Computed values

r2SCAN gives K1 O12 Sb3 Zn4 in R3 (remark: signs depend on the cell's orientation) a piezoelectric coefficient d11 of -4.0 pC/N, a piezoelectric coefficient d14 of -0.6 pC/N, a piezoelectric coefficient d15 of -0.6 pC/N, a piezoelectric coefficient d22 of 2.0 pC/N, a piezoelectric coefficient d31 of 0.5 pC/N and a piezoelectric coefficient d33 of -0.7 pC/N.
r2SCAN predicts that ordered MgGeAs₁.₅P₀.₅ in C2 (remark: signs depend on the cell's orientation) has a piezoelectric coefficient d34 of 1.3 pC/N and a piezoelectric coefficient d36 of 0.7 pC/N.
r2SCAN predicts that RbSnIO6 in P6322 (remark: signs depend on the cell's orientation) has a piezoelectric coefficient d14 of 1.1 pC/N.
r2SCAN gives Cu2CdSiSeS3 in Cm (remark: signs depend on the cell's orientation) a piezoelectric coefficient d11 of 0.2 pC/N, a piezoelectric coefficient d12 of -0.1 pC/N, a piezoelectric coefficient d13 of -0.3 pC/N, a piezoelectric coefficient d15 of 7.8 pC/N, a piezoelectric coefficient d24 of -6.7 pC/N and a piezoelectric coefficient d26 of -0.9 pC/N.